Calculated properties

We ran r2SCAN+rVV10 on the 119Sn Mössbauer effect in RbCrSnTe3 (P2_1/m) and found that its isomer shift (IS) at the Sn site relative to CaSnO3 or SnO2 is 2.71 mm/s, its Mössbauer quadrupole splitting of tin is 0.75 mm/s, its electric field gradient Vzz at Sn is -9.02 ×10²¹ V/m² and its ηQ(Sn) is 0.08. When Y2MgSe4 (Pnma) is calculated with r2SCAN+rVV10, the Y 4d electron count per atom (filled states) is 1.7, the Se 4p electron count per atom (filled states) is 4.9 and the barycentre of the filled part of the Se 4p band referenced to the valence band edge Ev is -1.77 eV. We ran DFT (r2SCAN) on Mn2Zn5 (C2/c) and found that its cell volume per atom is 14.1 Å^3/atom. When La2Ni2Zn (Cmmm) is calculated with DFT (r2SCAN), the La 5d electron count per atom (filled states) is 2.5, the band center ε_5d − EF of occupied La states is -2.08 eV, the La 4f electron count per atom (filled states) is 0.2, the band center ε_4f − EF of occupied La states is -1.48 eV, the Ni 3d electron count per atom (filled states) is 8.9 and the band center ε_3d − EF of occupied Ni states is -1.79 eV.